Relaxed structures from a DFT study of Ti on Al's site in AlAs (F-43m)

They can include metastable forms and reference structures, such as a clean host or a free molecule. Learned potentials proposed many of the starting structures, and made any amorphous part.

A periodic cell (Al127As128Ti, charge +1), relaxed in HSE06:
256
Lattice="-11.3653 11.3653 11.3653 11.3653 -11.3653 11.3653 11.3653 11.3653 -11.3653" pbc="T T T"
Al 11.339 8.502 -8.502
Al 8.502 11.339 -8.502
As 7.101 7.101 -7.101
As 12.788 7.102 -7.102
As 9.943 9.944 -7.091
As 7.102 12.788 -7.102
Al 5.68 5.68 -5.68
Al 11.36 5.68 -5.68
Al 8.516 8.517 -5.672
Al 5.68 11.36 -5.68
As 7.102 4.261 -4.261
As 12.786 4.263 -4.263
As 4.261 7.102 -4.261
As 9.944 7.102 -4.259
As 7.101 9.944 -4.259
As 4.263 12.786 -4.263
Al 5.687 2.839 -2.839
Al 11.364 2.842 -2.842
Al 17.037 2.849 -2.848
Al 2.839 5.688 -2.839
Al 8.523 5.68 -2.838
Al 14.204 5.685 -2.842
Al 5.68 8.523 -2.838
Al 11.363 8.523 -2.837
Al 2.842 11.364 -2.842
Al 8.522 11.364 -2.837
Al 5.685 14.204 -2.842
Al 2.848 17.038 -2.848
As 1.428 1.428 -1.428
As 7.108 1.421 -1.421
As 12.784 1.421 -1.421
As 18.457 1.421 -1.421
As 4.263 4.263 -1.423
As 9.945 4.262 -1.42
As 15.624 4.263 -1.421
As 1.421 7.108 -1.421
As 7.102 7.102 -1.42
As 12.786 7.103 -1.42
As 4.262 9.945 -1.42
As 9.944 9.944 -1.419
As 1.421 12.785 -1.421
As 7.103 12.786 -1.42
As 4.263 15.624 -1.421
As 1.421 18.457 -1.421
Ti 0 0 0
Al 5.697 0 0
Al 11.365 0 0
Al 17.033 0 0
Al 8.528 2.842 0.002
Al 14.202 2.842 -0.001
Al 2.863 2.863 0.026
Al 0 5.697 0
Al 5.685 5.685 0.005
Al 11.365 5.683 0
Al 2.842 8.528 0.002
Al 8.523 8.523 0.001
Al 0 11.365 0
Al 5.682 11.365 0
Al 2.842 14.202 -0.001
Al 0 17.033 0
As 1.428 -1.428 1.428
As 7.108 -1.421 1.421
As 12.784 -1.421 1.421
As 18.457 -1.421 1.422
As -1.428 1.428 1.428
As 4.273 1.421 1.422
As 9.946 1.421 1.421
As 15.622 1.421 1.421
As 1.421 4.274 1.422
As 7.106 4.263 1.421
As 12.785 4.262 1.421
As -1.421 7.108 1.421
As 4.263 7.106 1.421
As 9.944 7.103 1.42
As 1.421 9.946 1.421
As 7.103 9.945 1.42
As -1.422 12.784 1.421
As 4.262 12.785 1.421
As 1.421 15.622 1.421
As -1.422 18.457 1.422
Al 5.687 -2.839 2.839
Al 11.364 -2.842 2.842
Al 17.038 -2.849 2.849
Al 8.528 0.001 2.843
Al 14.202 -0.002 2.843
Al 5.692 2.848 2.849
Al 11.366 2.842 2.842
Al 17.043 2.839 2.839
Al -2.84 5.687 2.839
Al 2.848 5.693 2.849
Al 8.526 5.685 2.843
Al 14.207 5.68 2.839
Al 0.001 8.528 2.843
Al 5.685 8.527 2.843
Al 11.366 8.523 2.837
Al -2.842 11.364 2.842
Al 2.842 11.366 2.842
Al 8.522 11.367 2.837
Al -0.002 14.202 2.843
Al 5.68 14.208 2.839
Al -2.849 17.038 2.849
Al 2.839 17.043 2.839
Al 2.863 0.026 2.863
Al 0.026 2.863 2.863
As 7.102 -4.261 4.261
As 12.786 -4.263 4.263
As 4.263 -1.423 4.263
As 9.945 -1.421 4.262
As 15.624 -1.421 4.264
As 1.421 1.421 4.274
As 7.106 1.421 4.264
As 12.785 1.421 4.262
As -1.424 4.263 4.263
As 4.264 4.264 4.264
As 9.944 4.263 4.263
As 15.628 4.261 4.261
As -4.261 7.102 4.261
As 1.421 7.106 4.264
As 7.104 7.104 4.263
As 12.786 7.102 4.259
As -1.421 9.945 4.262
As 4.263 9.945 4.263
As 9.944 9.944 4.257
As -4.263 12.786 4.263
As 1.42 12.785 4.262
As 7.101 12.786 4.259
As -1.421 15.624 4.264
As 4.261 15.628 4.261
Al 5.68 -5.68 5.68
Al 11.36 -5.68 5.68
Al 2.839 -2.839 5.688
Al 8.523 -2.839 5.681
Al 14.204 -2.842 5.685
Al 0 0 5.697
Al 5.685 0.005 5.685
Al 11.365 0 5.683
Al -2.84 2.839 5.688
Al 2.848 2.848 5.693
Al 8.526 2.842 5.685
Al 14.207 2.839 5.681
Al -5.68 5.68 5.68
Al 0.005 5.685 5.685
Al 5.685 5.685 5.686
Al 11.37 5.68 5.68
Al -2.839 8.523 5.681
Al 2.842 8.527 5.685
Al 8.526 8.526 5.678
Al -5.68 11.36 5.68
Al 0 11.365 5.683
Al 5.68 11.37 5.68
Al -2.843 14.204 5.685
Al 2.838 14.208 5.681
As 7.101 -7.101 7.102
As 12.788 -7.102 7.102
As 4.261 -4.261 7.103
As 9.944 -4.259 7.102
As 1.421 -1.421 7.108
As 7.102 -1.421 7.103
As 12.786 -1.42 7.103
As -1.421 1.421 7.108
As 4.263 1.421 7.106
As 9.944 1.42 7.103
As -4.261 4.261 7.103
As 1.421 4.263 7.106
As 7.104 4.263 7.104
As 12.786 4.259 7.102
As -7.102 7.101 7.102
As -1.421 7.102 7.103
As 4.263 7.104 7.104
As 9.942 7.102 7.102
As -4.259 9.944 7.102
As 1.419 9.945 7.103
As 7.102 9.942 7.103
As -7.103 12.788 7.102
As -1.42 12.786 7.103
As 4.259 12.786 7.102
Al 11.339 -8.502 8.502
Al 8.516 -5.673 8.517
Al 5.68 -2.839 8.523
Al 11.363 -2.837 8.523
Al 2.842 0.001 8.528
Al 8.523 0.001 8.524
Al 0.001 2.842 8.528
Al 5.685 2.842 8.527
Al 11.366 2.837 8.523
Al -2.839 5.68 8.523
Al 2.842 5.685 8.527
Al 8.526 5.678 8.526
Al -5.673 8.517 8.517
Al 0.001 8.523 8.524
Al 5.677 8.526 8.526
Al 11.391 8.502 8.502
Al -8.502 11.339 8.502
Al -2.837 11.364 8.523
Al 2.837 11.367 8.523
Al 8.502 11.391 8.502
As 9.943 -7.092 9.944
As 7.101 -4.259 9.945
As 4.262 -1.421 9.946
As 9.944 -1.419 9.944
As 1.421 1.421 9.946
As 7.103 1.42 9.945
As -1.421 4.262 9.946
As 4.263 4.263 9.945
As 9.944 4.257 9.944
As -4.259 7.102 9.945
As 1.419 7.103 9.945
As 7.102 7.102 9.942
As -7.092 9.944 9.944
As -1.42 9.944 9.944
As 4.257 9.944 9.944
As 9.937 9.937 9.938
Al 8.502 -8.502 11.339
Al -8.502 8.502 11.339
Al 5.68 -5.68 11.361
Al 2.842 -2.842 11.365
Al 8.522 -2.837 11.364
Al 0 0 11.365
Al 5.682 0 11.365
Al -2.842 2.842 11.365
Al 2.842 2.842 11.366
Al 8.522 2.837 11.367
Al -5.68 5.68 11.361
Al 0 5.683 11.365
Al 5.68 5.68 11.37
Al -2.837 8.523 11.364
Al 2.837 8.523 11.367
Al 8.502 8.502 11.392
As 7.102 -7.102 12.789
As 4.263 -4.263 12.786
As 1.421 -1.421 12.785
As 7.103 -1.42 12.786
As -1.422 1.421 12.785
As 4.262 1.42 12.785
As -4.263 4.263 12.786
As 1.42 4.262 12.785
As 7.102 4.259 12.786
As -7.103 7.102 12.789
As -1.42 7.103 12.786
As 4.259 7.102 12.786
Al 5.685 -2.842 14.204
Al 2.842 -0.002 14.203
Al -0.002 2.842 14.203
Al 5.68 2.839 14.208
Al -2.843 5.685 14.204
Al 2.838 5.68 14.208
As 4.263 -1.421 15.625
As 1.421 1.421 15.623
As -1.421 4.263 15.625
As 4.261 4.261 15.628
Al 2.848 -2.849 17.038
Al 0 0 17.033
Al -2.849 2.848 17.038
Al 2.839 2.839 17.043
As 1.421 -1.422 18.457
As -1.422 1.421 18.457

A periodic cell (Al127As128Ti, net moment 1 μB), relaxed in HSE06:
256
Lattice="-11.3653 11.3653 11.3653 11.3653 -11.3653 11.3653 11.3653 11.3653 -11.3653" pbc="T T T"
Al 11.366 8.505 -8.498
Al 8.505 11.366 -8.498
As 7.104 7.104 -7.102
As 12.788 7.089 -7.084
As 9.942 9.942 -7.094
As 7.088 12.788 -7.084
Al 5.683 5.683 -5.683
Al 11.363 5.674 -5.671
Al 8.522 8.522 -5.676
Al 5.673 11.363 -5.671
As 7.104 4.262 -4.263
As 12.786 4.256 -4.255
As 4.262 7.104 -4.263
As 9.944 7.101 -4.257
As 7.101 9.944 -4.257
As 4.256 12.787 -4.255
Al 11.364 2.837 -2.838
Al 17.049 2.841 -2.841
Al 8.523 5.681 -2.839
Al 14.207 5.681 -2.839
Al 5.681 8.523 -2.839
Al 11.365 8.523 -2.839
Al 2.837 11.365 -2.837
Al 8.523 11.365 -2.839
Al 5.68 14.207 -2.839
Al 2.84 17.05 -2.84
As 7.101 1.42 -1.421
As 12.787 1.418 -1.419
As 18.471 1.419 -1.421
As 4.265 4.265 -1.423
As 9.944 4.26 -1.419
As 15.628 4.26 -1.42
As 1.42 7.101 -1.421
As 7.103 7.103 -1.42
As 12.786 7.102 -1.419
As 4.26 9.944 -1.419
As 9.944 9.945 -1.42
As 1.418 12.787 -1.419
As 7.102 12.786 -1.42
As 4.26 15.629 -1.42
As 1.419 18.472 -1.421
Ti -0.001 -0.001 -0.001
Al 5.681 0 0
Al 11.365 0 0
Al 17.049 0 0
Al 2.845 2.845 -0.004
Al 8.522 2.84 0
Al 14.208 2.84 0
Al 0 5.681 0
Al 5.683 5.684 0
Al 11.365 5.681 0
Al 2.839 8.522 0
Al 8.524 8.524 0
Al 0 11.365 0
Al 5.681 11.365 0
Al 2.839 14.208 0
Al 0 17.05 0
As 7.101 -1.42 1.422
As 12.787 -1.419 1.42
As 18.471 -1.419 1.421
As 4.259 1.419 1.421
As 9.943 1.418 1.42
As 15.629 1.42 1.422
As 1.419 4.259 1.421
As 7.102 4.26 1.42
As 12.786 4.26 1.42
As -1.42 7.101 1.422
As 4.26 7.102 1.42
As 9.944 7.102 1.42
As 1.418 9.943 1.42
As 7.102 9.944 1.42
As -1.419 12.787 1.42
As 4.259 12.787 1.419
As 1.42 15.629 1.421
As -1.42 18.472 1.421
As 1.449 -1.449 1.479
As -1.45 1.449 1.479
Al 5.683 -2.84 2.845
Al 11.364 -2.837 2.838
Al 17.049 -2.841 2.841
Al 8.522 0 2.842
Al 14.207 0 2.842
Al 5.681 2.841 2.841
Al 11.366 2.837 2.838
Al 17.047 2.84 2.844
Al -2.841 5.683 2.844
Al 2.84 5.681 2.841
Al 8.523 5.681 2.839
Al 14.207 5.681 2.839
Al 0 8.523 2.842
Al 5.68 8.523 2.839
Al 11.365 8.523 2.839
Al -2.837 11.364 2.838
Al 2.837 11.366 2.838
Al 8.522 11.365 2.839
Al 0 14.208 2.842
Al 5.681 14.208 2.839
Al -2.841 17.05 2.841
Al 2.84 17.047 2.844
Al 2.86 -0.001 2.867
Al -0.001 2.86 2.867
As 7.104 -4.262 4.263
As 12.786 -4.256 4.255
As 4.276 -1.423 4.282
As 9.944 -1.42 4.262
As 15.628 -1.421 4.263
As 1.423 1.423 4.271
As 7.102 1.421 4.263
As 12.786 1.42 4.262
As -1.423 4.276 4.281
As 4.261 4.261 4.263
As 9.944 4.256 4.255
As 15.626 4.262 4.263
As -4.263 7.104 4.263
As 1.42 7.102 4.263
As 7.101 7.101 4.258
As 12.786 7.101 4.257
As -1.421 9.944 4.262
As 4.255 9.944 4.255
As 9.944 9.944 4.258
As -4.256 12.787 4.255
As 1.42 12.786 4.262
As 7.101 12.787 4.257
As -1.421 15.628 4.263
As 4.262 15.627 4.263
Al 5.683 -5.683 5.684
Al 2.843 -2.843 5.69
Al 8.524 -2.841 5.684
Al 14.206 -2.841 5.682
Al 0 0 5.687
Al 5.692 0.002 5.695
Al 11.365 0 5.683
Al -2.843 2.843 5.69
Al 2.843 2.843 5.689
Al 8.524 2.841 5.682
Al 14.206 2.841 5.684
Al -5.684 5.683 5.684
Al 0.001 5.692 5.694
Al 5.682 5.682 5.682
Al 11.367 5.674 5.671
Al -2.842 8.524 5.684
Al 2.84 8.524 5.682
Al 8.522 8.522 5.675
Al 0 11.365 5.683
Al 5.673 11.367 5.671
Al -2.841 14.207 5.682
Al 2.841 14.206 5.684
As 7.104 -7.104 7.103
As 4.264 -4.264 7.108
As 9.944 -4.263 7.103
As 1.421 -1.421 7.107
As 7.109 -1.422 7.111
As 12.785 -1.421 7.103
As -1.421 1.421 7.107
As 4.264 1.421 7.108
As 9.945 1.421 7.104
As -4.265 4.264 7.108
As 1.421 4.264 7.108
As 7.103 4.261 7.103
As 12.786 4.263 7.103
As -7.105 7.104 7.103
As -1.422 7.109 7.11
As 4.261 7.103 7.103
As 9.942 7.089 7.084
As -4.263 9.944 7.103
As 1.421 9.945 7.103
As 7.088 9.942 7.084
As -1.421 12.786 7.103
As 4.262 12.786 7.103
Al 8.524 -5.685 8.525
Al 14.206 -5.682 8.521
Al 5.684 -2.842 8.527
Al 11.365 -2.843 8.523
Al 2.842 0 8.526
Al 8.528 0.001 8.528
Al 0 2.842 8.526
Al 5.684 2.842 8.527
Al 11.365 2.843 8.523
Al -2.843 5.684 8.527
Al 2.842 5.684 8.527
Al 8.524 5.682 8.521
Al -5.685 8.525 8.525
Al 0 8.528 8.528
Al 5.681 8.525 8.521
Al 11.364 8.505 8.498
Al -2.843 11.365 8.523
Al 2.842 11.365 8.523
Al 8.504 11.364 8.498
Al -5.682 14.206 8.521
As 9.946 -7.107 9.945
As 7.105 -4.264 9.945
As 4.263 -1.421 9.946
As 9.947 -1.422 9.946
As 1.42 1.421 9.946
As 7.105 1.421 9.946
As -1.421 4.263 9.946
As 4.261 4.262 9.946
As 9.945 4.264 9.944
As -4.264 7.105 9.946
As 1.421 7.105 9.946
As 7.099 7.1 9.942
As -7.106 9.946 9.944
As -1.422 9.947 9.946
As 4.263 9.945 9.944
As 9.914 9.915 9.885
Al 8.519 -8.52 11.37
Al 5.681 -5.682 11.365
Al 2.841 -2.841 11.365
Al 8.525 -2.843 11.366
Al 0 0 11.365
Al 5.684 0 11.365
Al -2.842 2.841 11.365
Al 2.841 2.841 11.366
Al 8.525 2.843 11.366
Al -5.682 5.682 11.365
Al 0 5.684 11.365
Al 5.681 5.681 11.366
Al -8.52 8.52 11.37
Al -2.843 8.526 11.366
Al 2.842 8.526 11.365
Al 8.519 8.52 11.361
As 7.099 -7.1 12.789
As 4.262 -4.262 12.785
As 1.42 -1.421 12.785
As 7.105 -1.422 12.785
As -1.421 1.421 12.785
As 4.263 1.421 12.785
As -4.262 4.262 12.785
As 1.42 4.263 12.785
As 7.104 4.263 12.786
As -7.1 7.1 12.789
As -1.422 7.105 12.785
As 4.263 7.105 12.785
Al 5.684 -2.842 14.204
Al 2.842 0 14.204
Al 0 2.842 14.205
Al 5.684 2.842 14.204
Al -2.843 5.684 14.205
Al 2.842 5.684 14.204
As 4.264 -1.422 15.623
As 1.421 1.421 15.624
As -1.422 4.264 15.623
As 4.264 4.264 15.623
Al 2.843 -2.843 17.042
Al 0 0 17.043
Al 5.692 -0.002 17.036
Al -2.843 2.843 17.042
Al 2.843 2.843 17.041
Al -0.002 5.692 17.037
As 4.277 1.423 18.449
As 1.423 4.276 18.449
As 1.423 -1.423 18.46
As -1.424 1.423 18.46
Al 2.861 0.001 19.863
Al 0.001 2.86 19.863
As 1.45 1.449 21.251

A periodic cell (Al127As128Ti, charge -1, net moment 2 μB), relaxed in HSE06:
256
Lattice="-11.3653 11.3653 11.3653 11.3653 -11.3653 11.3653 11.3653 11.3653 -11.3653" pbc="T T T"
Al 11.393 8.511 -8.511
Al 8.512 11.393 -8.512
As 7.106 7.106 -7.106
As 12.788 7.079 -7.079
As 9.945 9.945 -7.112
As 7.079 12.788 -7.079
Al 5.687 5.687 -5.687
Al 11.367 5.67 -5.67
Al 8.531 8.531 -5.69
Al 5.67 11.367 -5.67
As 7.107 4.265 -4.265
As 12.786 4.252 -4.252
As 4.265 7.108 -4.265
As 9.944 7.104 -4.263
As 7.104 9.945 -4.263
As 4.252 12.787 -4.252
Al 5.683 2.846 -2.846
Al 11.365 2.835 -2.835
Al 17.055 2.834 -2.834
Al 2.845 5.684 -2.846
Al 8.526 5.686 -2.843
Al 14.208 5.68 -2.839
Al 5.685 8.526 -2.843
Al 11.367 8.525 -2.845
Al 2.835 11.365 -2.835
Al 8.525 11.367 -2.846
Al 5.679 14.208 -2.839
Al 2.834 17.056 -2.834
As 1.483 1.484 -1.484
As 7.099 1.421 -1.42
As 12.788 1.418 -1.417
As 18.477 1.42 -1.42
As 4.286 4.286 -1.423
As 9.943 4.261 -1.42
As 15.628 4.261 -1.42
As 1.42 7.099 -1.42
As 7.113 7.114 -1.421
As 12.785 7.104 -1.421
As 4.261 9.944 -1.42
As 9.947 9.947 -1.423
As 1.417 12.789 -1.417
As 7.104 12.785 -1.421
As 4.261 15.628 -1.42
As 1.42 18.478 -1.42
Ti 0 0 -0.001
Al 5.669 0 0
Al 11.365 0 0
Al 17.06 0 0
Al 8.519 2.84 -0.001
Al 14.211 2.84 0.002
Al 2.854 2.854 -0.028
Al 0 5.67 0
Al 5.695 5.695 -0.002
Al 11.365 5.683 0
Al 2.84 8.52 -0.002
Al 8.53 8.53 0
Al 0 11.365 0
Al 5.682 11.365 0
Al 2.84 14.211 0.002
Al 0 17.061 0
As 7.099 -1.42 1.421
As 12.788 -1.418 1.418
As 18.477 -1.42 1.42
As 4.253 1.42 1.42
As 9.941 1.418 1.418
As 15.631 1.42 1.421
As 1.42 4.253 1.42
As 7.102 4.261 1.421
As 12.786 4.261 1.42
As -1.421 7.099 1.421
As 4.261 7.102 1.421
As 9.945 7.104 1.422
As 1.417 9.942 1.418
As 7.104 9.945 1.422
As -1.418 12.789 1.418
As 4.261 12.787 1.42
As 1.42 15.632 1.421
As -1.421 18.478 1.42
As 1.483 -1.483 1.483
As -1.483 1.483 1.483
Al 5.683 -2.846 2.846
Al 11.365 -2.835 2.835
Al 17.055 -2.834 2.834
Al 8.519 -0.002 2.841
Al 14.211 0.002 2.841
Al 5.674 2.834 2.835
Al 11.365 2.835 2.836
Al 17.047 2.846 2.846
Al -2.846 5.684 2.846
Al 2.834 5.675 2.835
Al 8.522 5.68 2.839
Al 14.204 5.685 2.843
Al -0.002 8.52 2.841
Al 5.679 8.522 2.839
Al 11.363 8.525 2.846
Al -2.836 11.365 2.835
Al 2.835 11.365 2.835
Al 8.524 11.364 2.846
Al 0.001 14.211 2.841
Al 5.685 14.204 2.843
Al 2.845 17.047 2.846
Al -2.835 17.056 2.835
Al 2.854 -0.028 2.854
Al -0.028 2.854 2.854
As 7.107 -4.265 4.266
As 12.786 -4.252 4.252
As 4.286 -1.423 4.287
As 9.943 -1.42 4.262
As 15.628 -1.421 4.261
As 1.42 1.42 4.253
As 7.102 1.421 4.262
As 12.786 1.42 4.262
As -1.423 4.286 4.286
As 4.259 4.259 4.259
As 9.944 4.252 4.252
As 15.622 4.265 4.265
As -4.266 7.108 4.265
As 1.42 7.102 4.261
As 7.1 7.1 4.258
As 12.785 7.104 4.263
As -1.42 9.944 4.262
As 4.251 9.944 4.252
As 9.944 9.945 4.267
As -4.252 12.787 4.252
As 1.419 12.787 4.262
As 7.104 12.786 4.263
As -1.421 15.628 4.261
As 4.265 15.623 4.266
Al 5.686 -5.687 5.687
Al 11.367 -5.67 5.67
Al 2.845 -2.846 5.684
Al 8.526 -2.843 5.686
Al 14.208 -2.839 5.68
Al 0 0 5.67
Al 5.695 -0.002 5.695
Al 11.365 0 5.683
Al -2.846 2.846 5.684
Al 2.834 2.834 5.675
Al 8.522 2.839 5.68
Al 14.204 2.843 5.686
Al -5.687 5.687 5.687
Al -0.002 5.695 5.695
Al 5.678 5.678 5.679
Al 11.363 5.67 5.67
Al -2.843 8.526 5.686
Al 2.838 8.522 5.68
Al 8.519 8.519 5.682
Al -5.67 11.367 5.67
Al 0 11.365 5.683
Al 5.67 11.363 5.67
Al -2.839 14.208 5.68
Al 2.843 14.204 5.686
As 7.106 -7.106 7.106
As 12.788 -7.079 7.079
As 4.265 -4.265 7.108
As 9.944 -4.263 7.104
As 1.42 -1.421 7.099
As 7.113 -1.421 7.114
As 12.785 -1.422 7.104
As -1.421 1.42 7.099
As 4.261 1.421 7.102
As 9.945 1.421 7.104
As -4.266 4.265 7.108
As 1.42 4.261 7.102
As 7.1 4.257 7.1
As 12.785 4.263 7.104
As -7.107 7.106 7.106
As -1.422 7.113 7.114
As 4.257 7.1 7.1
As 9.942 7.079 7.079
As -4.264 9.945 7.104
As 1.421 9.945 7.104
As 7.078 9.942 7.079
As -7.079 12.789 7.079
As -1.422 12.785 7.104
As 4.263 12.786 7.104
Al 11.393 -8.511 8.511
Al 8.53 -5.691 8.531
Al 5.685 -2.843 8.527
Al 11.367 -2.846 8.525
Al 2.84 -0.002 8.52
Al 8.53 0 8.53
Al -0.002 2.84 8.52
Al 5.679 2.839 8.523
Al 11.363 2.846 8.525
Al -2.843 5.685 8.527
Al 2.838 5.68 8.523
Al 8.519 5.682 8.52
Al -5.691 8.531 8.531
Al 0 8.53 8.53
Al 5.681 8.519 8.52
Al 11.337 8.511 8.512
Al 8.511 11.337 8.511
Al -8.512 11.393 8.511
Al -2.846 11.367 8.525
Al 2.845 11.364 8.525
As 9.945 -7.112 9.945
As 7.104 -4.263 9.945
As 4.261 -1.42 9.944
As 9.947 -1.423 9.948
As 1.417 1.418 9.942
As 7.103 1.421 9.946
As -1.42 4.261 9.944
As 4.251 4.252 9.944
As 9.944 4.266 9.945
As -4.264 7.104 9.945
As 1.421 7.104 9.946
As 7.079 7.079 9.942
As -7.113 9.945 9.945
As -1.424 9.948 9.948
As 4.266 9.945 9.945
As 9.882 9.882 9.882
Al 8.511 8.511 11.337
Al 8.511 -8.512 11.393
Al 5.67 -5.67 11.368
Al 2.835 -2.835 11.365
Al 8.524 -2.846 11.367
Al 0 0 11.366
Al 5.682 0 11.365
Al -2.836 2.835 11.365
Al 2.835 2.835 11.366
Al 8.524 2.846 11.364
Al -5.67 5.67 11.367
Al 0 5.683 11.365
Al 5.67 5.67 11.363
Al -8.512 8.511 11.393
Al -2.846 8.525 11.367
Al 2.845 8.525 11.364
As 7.079 -7.079 12.789
As 4.251 -4.252 12.787
As 1.417 -1.418 12.789
As 7.104 -1.422 12.785
As -1.418 1.418 12.789
As 4.261 1.42 12.787
As -4.252 4.252 12.787
As 1.419 4.261 12.787
As 7.104 4.263 12.786
As -7.079 7.079 12.789
As -1.422 7.104 12.785
As 4.263 7.104 12.786
Al 5.679 -2.839 14.208
Al 2.84 0.002 14.211
Al 0.001 2.84 14.211
Al 5.685 2.843 14.204
Al -2.839 5.68 14.208
Al 2.843 5.686 14.204
As 4.261 -1.421 15.629
As 1.42 1.42 15.632
As -1.421 4.261 15.629
As 4.265 4.265 15.623
Al 2.845 2.846 17.047
Al 2.834 -2.834 17.056
Al 0 0 17.061
Al -2.835 2.834 17.056
As 1.42 -1.42 18.478
As -1.421 1.42 18.478
